formula & symmetry & functional & strongest infrared line [cm-1] & strongest infrared line's intensity [km/mol] & total infrared intensity [km/mol] & highest polar longitudinal frequency [cm-1] \\
\hline
Li8CeO6 & R-3 & r²SCAN & 507 & 3030 & 8986 & 725 \\